According to LDA + Landauer transport, the CsCl-type RuAl(110)/12.7 N atoms per nm²/CsCl-type RuAl(110) junction (stacking from bottom to top, close-packed rows parallel) (remark: the same calculation in r2SCAN missed its lab check on sharp joins of pure metals; an idealized interface; its magnetic state is unsure; a lower structure may exist) has a spin-up specific resistance of 5.70 fΩ m² and a spin-resolved specific resistance (spin down) of 5.70 fΩ m².
According to r²SCAN + Landauer transport, the Co-containing symmetric tilt CSL boundary Σ13 (510)[001] in fcc-Cu (sitting substitutionally on Cu positions, solute excess counted as 1.02 solute atoms per nm²) (remark: this method missed its lab check on pure metals' clean boundaries; the functionals differ widely on the added resistance; what a magnetic solute adds depends strongly on the functional; may not be converged) has a spin-up specific resistance of 0.226 fΩ m² and a spin-resolved specific resistance (spin down) of 0.246 fΩ m².
According to LDA + Landauer transport, Mn substituting for Si at the (111) twin boundary in MnP-type NiSi (0.88 solute atoms per nm²) (remark: the same calculation in r2SCAN missed its lab check on pure metals' clean boundaries; the solute hardly binds there; the solute's site lies off the boundary plane; what a magnetic solute adds depends strongly on the functional; may not be converged) has a spin-up specific resistance of 3.01 fΩ m² and a spin-resolved specific resistance (spin down) of 3.00 fΩ m².
According to LDA + Landauer transport, the L10 TiAl(101) / 2.9 O atoms per nm² / L10 TiAl(101) junction (bottom-up layer sequence, 0° between close-packed rows, leads aligned with one another) (remark: the same calculation in r2SCAN missed its lab check on sharp joins of pure metals; an idealized interface; its magnetic state is unsure) has a spin-up specific resistance of 3.37 fΩ m² and a spin-resolved specific resistance (spin down) of 3.37 fΩ m².